Calculated properties

compound & space group & method & shear modulus of elasticity [GPa] & Young's modulus [GPa] & Poisson ratio & density ρ [g/cm^3] & bulk modulus [GPa] & universal elastic anisotropy index \\
\hline
Tb10B2Br15 & P-1, triclinic & r2SCAN+rVV10 & 20.8 & 51.5 & 0.24 & 6.18 & 32.7 & 0.62 \\
Sc4PdAgZn2 & R-3m, rhombohedral & r²SCAN & 41.3 & 108 & 0.31 & 5.82 & 92.4 & 0.71 \\
CaMnOS & Cmc21, orthorhombic & r²SCAN & 33.4 & 86.9 & 0.30 & 3.28 & 73.0 & 0.30 \\
MoPO4 & Cmcm, orthorhombic & r2SCAN+U & 58.7 & 151 & 0.28 & 4.46 & 105 & 1.3 \\